Simulation summary

1. TaAlCaSrO6 (space group #216): BLYP CBM effective mass 0.80 mₑ